Computed values

1. monoclinic Ga2O3, C_O, lowest-energy structure taken separately for each charge: HSE06 hybrid DFT (remark: not checked against measurements) lowest principal value of the force dipole tensor at defect charge q = 0 (positive when it dilates the crystal) -5.1 eV, P2 (q = 0), elastic dipole tensor eigenvalue with P1 ≤ P2 ≤ P3 (positive for expansion) 10.1 eV, largest principal value of the elastic dipole tensor in charge state 0 (positive for lattice expansion) 11.3 eV
2. θ-Al2Cu, P_Cu: DFT (PBEsol) (remark: not checked against measurements) P_min, lowest principal value of the elastic dipole tensor Pij (P > 0 for expansion) 0.7 eV, intermediate eigenvalue of the elastic dipole tensor (positive for lattice expansion) 0.7 eV, highest principal component of the elastic dipole tensor, P_max (positive for expansion of the host) 6.0 eV
3. diamond (C), Ru_C, lowest-energy structure taken separately for each charge: r2SCAN meta-GGA lowest principal value of the force dipole tensor at defect charge q = -1, Fermi level at the top of the valence band (positive when it dilates the crystal) 34.5 eV, P2 (principal elastic dipole components ordered P1 ≤ P2 ≤ P3, positive = expansive), q = -1, EF = E_VBM 34.5 eV, highest principal component of the elastic dipole tensor, P_max (charge state -1, Fermi level at the valence band maximum, positive for expansion of the host) 41.4 eV
4. 4H-SiC in P63mc, Mg on Si's site, in its lowest form at each charge: HSE06 hybrid DFT (remark: not checked against measurements) lowest principal value of the force dipole tensor at defect charge q = -1, Fermi level at the top of the valence band (positive when it dilates the crystal) 6.7 eV, P2 (principal elastic dipole components ordered P1 ≤ P2 ≤ P3, positive = expansive), q = -1, EF = E_VBM 12.3 eV, highest principal component of the elastic dipole tensor, P_max (charge state -1, Fermi level at the valence band maximum, positive for expansion of the host) 14.8 eV
5. diamond-cubic Ge, Ti_Ge, lowest-energy structure taken separately for each charge: r2SCAN meta-GGA lowest principal value of the force dipole tensor at defect charge q = -1, Fermi level at the top of the valence band (positive when it dilates the crystal) 3.2 eV, P2 (principal elastic dipole components ordered P1 ≤ P2 ≤ P3, positive = expansive), q = -1, EF = E_VBM 3.2 eV, highest principal component of the elastic dipole tensor, P_max (charge state -1, Fermi level at the valence band maximum, positive for expansion of the host) 5.6 eV
6. diamond cubic Si in No. 227, C_Si–H_i pair, lowest-energy structure taken separately for each charge: r2SCAN meta-GGA lowest principal value of the force dipole tensor at defect charge q = +1, Fermi level at the top of the valence band (positive when it dilates the crystal) -9.7 eV, P2 (principal elastic dipole components ordered P1 ≤ P2 ≤ P3, positive = expansive), q = +1, EF = E_VBM -9.7 eV, highest principal component of the elastic dipole tensor, P_max (charge state +1, Fermi level at the valence band maximum, positive for expansion of the host) 1.4 eV
7. beta-Si3N4, Tc_Si, lowest-energy structure taken separately for each charge: r2SCAN meta-GGA (remark: the supercell may bias an open shell's anisotropy; not checked against measurements) lowest principal value of the force dipole tensor at defect charge q = +1, Fermi level at the top of the valence band (positive when it dilates the crystal) 5.8 eV, P2 (principal elastic dipole components ordered P1 ≤ P2 ≤ P3, positive = expansive), q = +1, EF = E_VBM 13.5 eV, highest principal component of the elastic dipole tensor, P_max (charge state +1, Fermi level at the valence band maximum, positive for expansion of the host) 14.1 eV
8. θ-Al2O3, Mg_Al–H_i pair, lowest-energy structure taken separately for each charge: HSEsol (remark: the supercell may bias an open shell's anisotropy; not checked against measurements) lowest principal value of the force dipole tensor at defect charge q = +1, Fermi level at the top of the valence band (positive when it dilates the crystal) 2.3 eV, P2 (principal elastic dipole components ordered P1 ≤ P2 ≤ P3, positive = expansive), q = +1, EF = E_VBM 11.2 eV, highest principal component of the elastic dipole tensor, P_max (charge state +1, Fermi level at the valence band maximum, positive for expansion of the host) 14.8 eV